Calculated properties

RPBE + transition-state theory with r2SCAN vibrations run on WSi2 (tungsten silicide) (space group I4/mmm), stoichiometric compound (remark: the same calculation in r2SCAN missed its lab check on diffusion in compounds; a lower path may exist; may not be converged with the cell's size) finished: Ea of W net-transport diffusivity (not tracer) at 300 °C, ∥ c = 7.90 eV, lg D of W parallel to c at 100 °C, mass-transport diffusivity rather than tracer diffusivity, D in cm² s⁻¹ = -104.7, lg D of W parallel to c at 300 °C, mass-transport diffusivity rather than tracer diffusivity, D in cm² s⁻¹ = -67.4, lg D of W parallel to c at 400 °C, mass-transport diffusivity rather than tracer diffusivity, D in cm² s⁻¹ = -57.1